ReS4W [Pmmn, no. 59], isolated sheet, 2-layer by vdW-DF-cx -> electron work function 4.31 eV
Al2Cu2Ni(010) [Cm, no. 8], d_slab = 3.5 Å by optB86b-vdW -> electron work function 4.38 eV
B2CRh2Th(100) [I4/mmm, no. 139], d_slab = 5.8 Å by r²SCAN -> electron work function 4.11 eV
Au8SnZn2(100) [C2/m, no. 12], d_slab = 14.1 Å by PBEsol -> electron work function 4.78 eV
InSn(11-20) [P-6m2, no. 187], d_slab = 4.9 Å by HSE12 (remark: doubtful: the cells may differ in a second way, such as a distortion that only some of them made, so their differences needn't come from the stated change) -> electron work function 3.98 eV
LaAg3Zn2 [P63/mmc], (10-10) surface, 11.8 Å film by r²SCAN+SOC -> electron work function 3.90 eV
Ca4NPd2(100) [I4/mmm, no. 139], d_slab = 7.0 Å by HSE06 -> electron work function 2.74 eV
GeLa4Sb(100) [P21/m, no. 11], d_slab = 12.2 Å by LDA -> electron work function 2.66 eV
Nb8Rh(110) [I4/mmm, no. 139], d_slab = 6.8 Å by PBEsol -> electron work function 4.68 eV
As2GaIn3Sb2(100) [C2/m, no. 12], d_slab = 20.1 Å by r²SCAN-L -> electron work function 4.22 eV
LaRu2AlO6 [Pmn21], (010) surface, 11.1 Å film by PBEsol -> electron work function 3.40 eV
Cu4NiPt4, thin (001)-oriented layer, thickness t ≈ 7 Å (ordered-cell indices) by optPBE-vdW -> electron work function 5.30 eV
Ga2Hf2W(100) [P4/mbm, no. 127], d_slab = 6.9 Å by v2-sregTM -> electron work function 3.92 eV
Ta4W, thin (100)-oriented layer, approximately 7 Å thick, {210} in cubic notation, with molybdenum replacing the outermost tantalum by HISS -> electron work function 4.21 eV
Ag3Cu(101) [P4/nmm, no. 129], d_slab = 8.4 Å by r²SCAN+SOC -> electron work function 4.27 eV
In4NiPt2(10-11) [R-3m, no. 166], d_slab = 7.2 Å by LDA -> electron work function 4.30 eV
La2AsSe [I41/amd], (001) surface, 6.1 Å film by r²SCAN (remark: doubtful) -> electron work function 2.65 eV
BiSbSeTe2, Sn at the Sb position in a sheet, sublattice concentration 1/7 by LDA -> electron work function 5.14 eV
Ti2Ru3Al [P4/mmm], (101) surface, 8.6 Å film by N12 -> electron work function 3.28 eV
CoCu2(001) [I4/mmm, no. 139], d_slab = 16.5 Å by r²SCAN -> electron work function 4.55 eV
Mo3Ti5(110) [P4/mmm, no. 123], d_slab = 9.0 Å by LDA -> electron work function 4.83 eV
Ge3Sn(010) [Pmm2, no. 25], 13.7 Å thick hydrogen-passivated film by r²SCAN -> electron work function 4.26 eV
AuIn3, (100) film, about 10 Å thick, with Ag for the outermost In by PBEsol (remark: doubtful: the cells may differ in a second way, such as a distortion that only some of them made, so their differences needn't come from the stated change) -> electron work function 4.48 eV
SSb2Sc3(11-20) [P-3m1, no. 164], d_slab = 3.9 Å by HISS -> electron work function 3.67 eV
MnRu6V5(010) [Cmmm, no. 65], d_slab = 18.9 Å by WC (remark: not the ground state) -> electron work function 4.57 eV
LaPd2Ga [R-3m], (11-20) surface, 8.8 Å film by r²SCAN -> electron work function 3.76 eV
IrRhZn4Si2 [P-6m2], (11-20) surface, 8.1 Å film by PBEsol (remark: doubtful: the cells may differ in a second way, such as a distortion that only some of them made, so their differences needn't come from the stated change) -> electron work function 4.88 eV
B2FeMn2(101) [P4/mbm, no. 127], d_slab = 7.7 Å by PBEsol -> electron work function 4.31 eV
HfSiTa(001) [I4/mmm, no. 139], d_slab = 21.7 Å by r²SCAN+rVV10 -> electron work function 3.30 eV
TiPt2 [Immm], (010) surface, 7.5 Å film by HSE03+SOC -> electron work function 4.58 eV
Ag4CuZn5 [P4/mmm], (110) surface, 8.4 Å film by r²SCAN+SOC -> electron work function 4.48 eV
AuPd4(001) [Immm, no. 71], d_slab = 20.8 Å by r²SCAN -> electron work function 4.93 eV